When Gd2YMg2Si3O11N (space group I-4) is calculated with r2SCAN meta-GGA (remark: the magnetic order is undecided), the net magnetic moment μ is 0.00 μB/atom. When Ni2Pd4Cu3In3 (space group P-1, #2) is calculated with r2SCAN meta-GGA, the bulk modulus K is 155 GPa. We ran r2SCAN meta-GGA on Pm2Ti2O7 (space group Fd-3m, #227) and found that its atomic volume is 12.3 Å³/atom. When Sc2Mo3O12 (space group Pbcn) is calculated with HSE06 hybrid DFT, the calculated E_gap is 5.15 eV. When the (101) surface of CsHg2 (space group Imma) is calculated with RPBE (remark: relaxed again into space group P6/mmm, with a volume 47% larger than its try's), the H adsorption energy (RPBE) is 0.43 eV. We ran r2SCAN meta-GGA on LiSrCu7Mn3Ge4Se16 (space group P1, #1) and found that its heat of formation is -0.56 eV per atom. When InSnBr4 (space group C2/m, #12) is calculated with r2SCAN meta-GGA, the D_calc is 4.25 g cm⁻³, the E_hull (compound itself excluded from the hull) is 65 meV/atom and the cohesive energy per atom is 2.66 eV per atom. We ran r2SCAN+rVV10 on Cs3GdF6 (space group Ia-3, #206) and found that its heat of formation is -3.51 eV per atom. We ran r2SCAN+rVV10 on the (10-10) surface of In8Te (space group P-3m1) and found that its surface energy per unit area is 0.55 J m-2. When Co21Cu6Al25Ge2 (space group R-3m, #166) is calculated with r2SCAN meta-GGA, the D_calc is 6.34 g cm⁻³, the E_hull (compound itself excluded from the hull) is 51 meV/atom, the cohesive energy per atom is 4.49 eV per atom and the total DOS at the Fermi energy is 0.30 per eV per atom. We ran r2SCAN meta-GGA on a (1 1 0)-oriented surface of CuZn2CoS4 (space group I-42m, #121) and found that its surface energy per unit area is 0.62 J m-2. We ran HSE06 hybrid DFT on GaWO4F (space group C2/c, #15) and found that its calculated E_gap is 5.40 eV. We ran r2SCAN meta-GGA on a (0001)-oriented surface of Hf3Ti6Sn2C6Sb4 (space group P-31m, #162) (remark: on (0001), O next to Sn, H to Sb) and found that its r2SCAN E_act for surface dissociation of H2O (gas-phase initial state) is 1.52 eV, its energy barrier for H2O dissociation from the molecularly adsorbed state (r²SCAN) is 1.63 eV, its transition-state energy ETS for dissociative adsorption of H2O (r²SCAN) is 1.52 eV and its adsorption energy ΔE_ads of H2O dissociated into neighboring fragments, calculated with r2SCAN is 1.20 eV. We ran r2SCAN+rVV10 on ordered IrTe1.5Se1.5 (space group P2_1, #4) and found that its net magnetic moment μ is 0.00 μB/atom. When ZrCrSi (space group P4/nmm, #129) is calculated with r2SCAN meta-GGA, the atomic volume is 16.6 Å³/atom. When Ba5Ru2O9Cl2 (space group P6_3/mmc, #194) is calculated with r2SCAN+rVV10, the modulus of rigidity is 24 GPa and the elastic modulus (E) is 64 GPa. We ran HSE06 hybrid DFT on RaGeSi5N8 (space group Pmn2_1, #31) and found that its net magnetic moment μ is 0.00 μB/atom. We ran r2SCAN+U on Lu2MgNiO6 (space group P2_1/c, #14) and found that its modulus of rigidity is 102 GPa and its elastic modulus (E) is 259 GPa. When Mg2BeGa4Al2Te12 (space group C2, #5) is calculated with r2SCAN meta-GGA, the atomic volume is 31.4 Å³/atom. When MoIn31Sn16Te16 (space group P2, #3) is calculated with r2SCAN+rVV10, the modulus of rigidity is 16 GPa and the elastic modulus (E) is 42 GPa. When a (3 1 1)-oriented surface of OsBe5 (space group F-43m, #216) is calculated with r2SCAN meta-GGA, the surface energy per unit area is 2.12 J m-2. We ran r2SCAN meta-GGA on a (3 1 1)-oriented surface of Ti2MoSi (space group F-43m, #216) and found that its surface energy per unit area is 1.96 J m-2. When K2MgHfTe4 (space group P2/m, #10) is calculated with r2SCAN+rVV10, the net magnetic moment μ is 0.00 μB/atom. When PbHf3N2 (space group P6_3/mmc, #194) is calculated with r2SCAN meta-GGA, the heat of formation is -1.25 eV per atom.